DFT results

formula	space group	system	theory	remark	result
wolframite-type gallium tantalate	-	+2.4% isotropic strain within the (001) plane	GLLB-SC	-	theoretical minimum vertical band gap 6.174 eV
ScGe2SbSeS4	Cm	-	PBEsol	-	directional harmonic mean hole mass ⟨1/mh*⟩⁻¹ 0.214 m_e; maximum phonon frequency at Γ (simulation cell) 286.9 1/cm
NbRh2	Cmcm	-	HSE06	-	volume per atom 14.8 A^3/atom
InGa₂P₃	P3m1, No. 156	+1.6% isotropic strain within the (0001) plane	GFN1-xTB (tight binding)	-	strain-induced change in total energy 5.067 meV/atom; avg. in-plane stress (+ = tension) 2.124 GPa
CdAuSn	F4̄3m, No. 216	fixed AgAuSn cell	PBEsol	-	electronic density of states near the Fermi level (within about 0.2 eV) 0.293 states/eV per atom; ⟨vF⟩ 11.46 10⁵ m/s; direction-averaged Drude plasma frequency 6.998 eV; product of resistivity and electron mean free path, averaged over directions 12.39 10⁻¹⁶ Ω m²
rocksalt cadmium selenide	-	+2.4% isotropic strain within the (110) plane	PET-MAD-S 1.6 (machine-learned potential)	-	wavenumber of the lowest-lying optical phonon at the Brillouin zone centre (negative if imaginary) 57.43 1/cm
Ti₂WB₂	P4/mbm, No. 127	-	PBEsol	-	wavenumber of the lowest-lying optical phonon at the Brillouin zone centre (negative if imaginary) 148.0 1/cm; phonon contribution to the basal-plane electrical resistivity at 300 K 16.60 μΩ-cm; ρc (phonon-limited, 300 K) 6.934 μΩ-cm; e-ph coupling constant 0.318; electron mean free path (EMFP) at 300 K 9.241 nm
TiCr5	C2/m	-1.6% biaxial strain in the (010) plane	HSE06	-	volume per atom 11.6 A^3/atom
Cs₂PbI₂At₂	I4/mmm, No. 139	external pressure of 1.5 GPa	HSE06	-	theoretical minimum vertical band gap 2.088 eV
Ba₂MgTe₂I₂	I4/mmm, No. 139	-	LAK	-	volume per atom 41.7 A^3/atom
SrBi2O4	C2/m	+1.5% biaxial strain in the (100) plane	HSE06+D3(BJ)	-	theoretical band gap 3.72 eV
MgSn₃O₄	Pmm2, No. 25	-	HSE06	doubtful: it includes the strain energy of another functional's geometry	ΔEf -1.48 eV/atom